formula  system  method  remark  result
the aqueous equilibrium [Pd(C3H3O4)(H2O)3]⁺ ⇌ [Pd(C3H2O4)(H2O)2] + H2O + H⁺  ligand, in any protonation state: malonate  PBE0-D3(BJ)/SMD//B3LYP-D4 with 12 explicit outer waters  the same calculation in ωB97M-V/SMD missed its lab check; the method's mean absolute error on like measurements is 2.2 log units  pKa at 25 °C -1.2
hydroxylated monoclinic HfO2(-111), with 2.3 terminal OH and 2.3 bridging OH per nm²  O atom (in C6H19N3OTa; bonded to H and Ta, and to Hf of the surface; donating an H bond to O) of the adsorbed product of the step O-Ta(NMe2)4* + H2O → O-Ta(NMe2)3(OH)* + HNMe2 (earlier: Ta(NMe2)5 binds at O-H and loses NMe2 as HNMe2), coverage 0.76 per nm²  r²SCAN on r²SCAN+rVV10 geometries  the product may have lower forms  Bader charge of O (ground state) -1.31 e; Bader charge of O (with the core hole, counting its charge) -0.82 e; adsorbate's gain of Bader electrons with the core hole (which overstates the charge transfer) 0.24
S-for-Co substitution at the fluorite CoSi2 Σ3 (112)[1-10] STGB  substituting for Co 1.2 Å from the boundary plane, one solute atom per 1.04 nm²  r2SCAN meta-GGA  not checked against measurements  segregation energy from a substitutional site in bulk CoSi2 (negative if bound) 0.12 eV
zircon-type HfSiO4  F–Y complex (F_O–Y_Hf), charge -1, spin 1/2, about Cs symmetry, nucleus: F with 1 Si at 1.95 Å, 1 Hf at 2.34 Å and 1 Y at 2.34 Å, part of the defect, 1.95 Å from the atom with the most spin  HSE06 hybrid DFT  this charge is never the stable one; in a test radical the isotropic part was over 25% off the all-electron value  principal ¹⁹F hyperfine value (smallest in size) -1.05 MHz; principal ¹⁹F hyperfine value (middle in size) -5.31 MHz; principal ¹⁹F hyperfine value (largest in size) -6.07 MHz; core-polarization part of the isotropic ¹⁹F hyperfine coupling 0.40 MHz
a-InGaZnO4 with 6.9 surface OH sites per nm²  band of the C-N stretch of NH bonded to C and Si (mixed with the rock of CH3 bonded to C; Si-N stretch of NH bonded to C and Si; one mode per cell) at the reacting site before the step O-SiH2(NHtBu)* + H2O → O-SiH2(OH)* + tBuNH2 (earlier: SiH2(NHtBu)2 binds at O-H and loses NHtBu as tBuNH2), 1.2 nm² cell  DFT (PBEsol)  not checked against measurements; one small patch, and a learned potential made the glass; rough, from few k-points  infrared intensity (per cell, summed over both in-plane directions) 99 km/mol
H2(ads) → 2 H(ads) on Ir(211) with 9.1 preadsorbed H atoms per nm²  1.09 nm² cell  RPBE//rev-vdW-DF2  a stray imaginary mode, so a lower structure may lie near; the saddle is mainly another motion than the bond's breaking  activation barrier from the adsorbed reactant 0.24 eV; reverse activation barrier from the separately adsorbed products 0.83 eV; energy of the transition state relative to the gas-phase reactant 0.26 eV
vacancy-compensated Ge-doped zinc-blende ZnO (Ge on 4.17% and vacancies on 4.17% of cation sites)  stress-free, one quasi-random Zn44Ge2O48 cell  DFT-LDA  not checked against measurements  lattice constant a 4.489 Å
indium zinc oxide (amorphous, 5 In per 1 Zn)  In atom (bonded to 6 O; 2.57 Å from the defect) at an O vacancy (charge +2; the missing O was bonded to 4 In; nearest metals In at 2.4 Å, In at 2.4 Å, In at 2.5 Å, In at 2.6 Å and Zn at 3.7 Å)  LAK on r²SCAN geometries  such values missed their lab check, which had only other elements; a learned potential made the glass  quadrupole coupling C_Q of ¹¹⁵In -157 MHz